Calculated properties

At the r2SCAN ΔSCF on r2SCAN+rVV10 geometries level, a surface Mo atom (bonded to 10 Mo, and to 3 O of the adsorbate; 0.1 Å below the adsorbate-free surface's top heavy atom) beside intact adsorbed RuO4 on bare Mo(110) (coverage 0.89 per nm²) (remark: its lab check passed, but had no case like this; partly dissociated, with a bond stretched by over 18%; at best metastable, as a reacted form is lower) shows a core-level Mo 3d5/2 binding energy (from the Fermi level, calibrated to one measured line) of 228.14 eV, a core-level Mo 3d5/2 binding-energy shift (relative to the substrate's own line) of 0.24 eV, an initial-state part of the Mo 3d5/2 shift (relative to the substrate's own line) of 0.34 eV and a final-state (screening) part of the Mo 3d5/2 shift (relative to the substrate's own line) of -0.10 eV.
According to transition-state theory on PBE0-D3(BJ), the gas-phase reaction W(NMe2)6 + NH3 → W(NH2)(NMe2)5 + HNMe2 (remark: not checked against measurements; the barrier from the reactants' complex may be much higher) has a log10 of the rate per molecule in s⁻¹ under 100 Pa of the co-reactant (200 °C) of -26.1, a log10 of the rate per molecule in s⁻¹ under 100 Pa of the co-reactant (300 °C) of -21.3 and a log10 of the rate per molecule in s⁻¹ under 100 Pa of the co-reactant (400 °C) of -17.8.
According to transition-state theory on ωB97M-V//r2SCAN+rVV10, the reaction NH3(g) → NH2* + H* (dissociative adsorption; NH2 goes to the Ga atom and H to the N atom) at two bonded surface atoms (bare Ga and bare N) on In$_{0.25}$Ga$_{0.75}$N(10$\bar{1}$0) surface without adsorbates (1.39 nm² supercell) (remark: r2SCAN+rVV10 missed its lab check on barriers; one random arrangement of the alloy) has a log10 of the rate constant of crossing the barrier in s⁻¹ (from the adsorbed state, 700 °C) of 8.9, a log10 of the rate constant of crossing the barrier in s⁻¹ (from the adsorbed state, 900 °C) of 9.7 and a log10 of the rate constant of crossing the barrier in s⁻¹ (from the adsorbed state, 1100 °C) of 10.2.
According to r2SCAN+rVV10, an As dangling bond with one As, one Ga and one In back-bond near the Al$_2$O$_3$/As-terminated In$_{0.5}$Ga$_{0.5}$As(001) interface (1.3 Å into the In0.5Ga0.5As from interface 1, the upper As-terminated (001) face of In0.5Ga0.5As against Al2O3, total charge 0, reaction: As-H + H′2 → As-H′ + HH′) (remark: one path at one site in one model; not checked against measurements) has a forward barrier of 2.14 eV, a reverse barrier of 1.68 eV and a reaction energy (final less initial state) of 0.46 eV.
At the ωB97M-V//ωB97X-D3(BJ) level, the reactant complex of the gas-phase reaction Hf(CH3O)3Cp + SiH3NHSiH3 → Hf(N(SiH3)2)(CH3O)2Cp + CH3OH (singlet; second reactant: a molecular model of an imide bridge; surface modeled: silicon nitride) (remark: not checked against measurements) shows an enthalpy at 298 K relative to the separated reactants of -41.0 kJ/mol.
According to transition-state theory on optB88-vdW//r2SCAN+rVV10, the reaction O-H* + Ru(dmpd)2 → O-Ru(dmpd)* + Hdmpd (Ru(dmpd)2 = bis(2,4-dimethylpentadienyl)ruthenium) at a full inhibitor layer of bis(dimethylamino)dimethylsilane (bound by SiMe2(NMe2)2 + H* → SiC4H12N* + C2H7N; 2.1 per nm²) on amorphous SiO$_2$ with 4.1×10¹⁴ OH/cm² (supercell area 1.45 nm², p$_{gas}$ = 10 Pa) (remark: not checked against measurements; one patch of a glass that a learned potential made; the separated products may be too high; the slab has a lower form; with estimated vibrations) has a Arrhenius activation energy of desorption of the gaseous product (250 °C) of 0.97 eV and a log10 of the rate constant of desorption of the gaseous product in s⁻¹ (250 °C) of 10.4.
At the PBEsol level, monolayer α-In$_2$Se$_3$ (-1% in-plane biaxial strain, relaxed starting from a polar phase, metal coordination number 4 in the lower sublayer and 6 in the upper) (remark: not checked against measurements; another form is lower than the polar one) shows a lattice constant of 3.983 Å, a thickness between its outer atomic planes of 6.79 Å, a height of the middle anion above the metals' mean of 0.421 Å, an out-of-plane 2D polarization (positive upward) of -11.02 pC/m, an electrostatic potential step (vacuum above minus below) of -1.245 V and a mean in-plane 2D stress (positive if tensile) of -0.99 N/m.
At the RPBE//rev-vdW-DF2 level, the decomposition of surface-bound SiHF to surface-bound SiF and hydrogen adatom on Rh(211) shows an activation barrier from the adsorbed reactant of 0.16 eV.
At the r²SCAN level, an O atom (bonded to 2 In and 1 Ga; 3.35 Å from the defect) at an O vacancy (charge 0; the missing O was bonded to 1 In, 1 Ga and 1 Zn; nearest metals Ga at 1.5 Å, Zn at 1.7 Å, In at 2.3 Å, Zn at 3.0 Å and Zn at 3.2 Å) in amorphous InGaZnO4 of low density (5.24 g/cm³) (remark: such values missed their lab check; a learned potential made the glass; the structure isn't a minimum in HSE06) shows a quadrupole coupling C_Q of ¹⁷O of 3.20 MHz and a field-gradient asymmetry η of 0.15.
According to RPBE//r2SCAN+rVV10, a full inhibitor layer of 1,3-dimethylimidazol-2-ylidene (bound by IMe → C5H7N2* + ½ H2) on bare TiN(100) (1.78 nm² cell, 3.4 molecules per nm²) (remark: r2SCAN+rVV10 missed its lab check on layers' densities and losses) has a mean reaction energy per molecule of 0.30 eV and a reaction energy of putting back the most weakly held molecule of 1.20 eV.
At the RPBE//rev-vdW-DF2 level, an adlayer of C6H6 on Al-terminated γ-TiAl(110) (1.83 nm² cell) (remark: not checked against measurements) shows a mean adsorption energy per adsorbate (negative if bound) (0.5 per nm²) of 0.19 eV, a mean adsorption energy per adsorbate (negative if bound) (1.1 per nm²) of 0.21 eV, a mean adsorption energy per adsorbate (negative if bound) (1.6 per nm²) of 0.22 eV, a mean adsorption energy per adsorbate (negative if bound) (2.2 per nm²) of 0.23 eV and a mean adsorption energy per adsorbate (negative if bound) (2.7 per nm²) of 0.21 eV.
At the PBEsol + Boltzmann transport level, V$_2$GaC [P6$_3$/mmc, No. 194] (remark: the same calculation in r2SCAN missed its lab check) shows a phonon-limited resistivity at 295 K (along a) of 14.7 μΩ cm, a phonon-limited resistivity at 295 K (along c) of 31.9 μΩ cm and a phonon-limited resistivity at 295 K (averaged over directions) of 17.9 μΩ cm.